HSE gives silicon incorporated on the boron sublattice in cubic BN (global-minimum configuration found for each charge state) (remark: not checked against measurements) a CTL (+1/-1) referenced to the valence band edge, cell volume changed hydrostatically by +1.5% of 5.704 eV, a (+1/-1) charge transition level above the VBM at -1% strain under uniaxial stress along [110], most favorable defect orientation of 5.717 eV and a (+1/-1) charge transition level above the VBM at +1% strain under uniaxial stress along [110], most favorable defect orientation of 5.652 eV.